| compound | case | theory | remark | ¹¹⁵In quadrupolar coupling constant C_Q [MHz] | quadrupolar asymmetry parameter ηQ |
|---|---|---|---|---|---|
| amorphous InGaZnO4 of low density (4.75 g/cm³) | In atom (with a share of the trapped electrons; neighbours O at 2.08, 2.19 and 2.24 Å; nearest metal Zn at 2.59 Å; 1.79 Å from the defect) at an O vacancy (charge 0; the missing O was bonded to 2 In and 1 Zn; nearest metals In at 1.8 Å, Zn at 2.2 Å, In at 2.5 Å, Ga at 3.3 Å and In at 3.6 Å) | LAK on r²SCAN geometries | such values missed their lab check, which had only other elements; a learned potential made the glass; includes a lasting rearrangement of the glass | -343 | 0.63 |